Calculated properties

formula & system & method & remark & log₁₀ of the uptake-rate ratio of W₂N(001) to SiO₂ at 150 °C & log₁₀ of the uptake-rate ratio of W₂N(001) to SiO₂ at 250 °C & log₁₀ of the uptake-rate ratio of W₂N(001) to SiO₂ at 350 °C \\
\hline
bare tetragonal W2N(001), of the β-Mo2N type versus amorphous SiO2 with 4.1 OH per nm² & initial uptake of HfCl4 with no inhibitor, precursor at 10 Pa & transition-state theory on rev-vdW-DF2//r2SCAN+rVV10 (no better than guessing on published processes) & this method missed its lab check on sticking probabilities; first steps on ideal surfaces, not a film's selectivity; one patch of a glass that a learned potential made; the slab has a lower form; this approach missed its lab check on selectivity; uptake on W2N(001) may be too high & 0.1 & 0.4 & 1.0 \\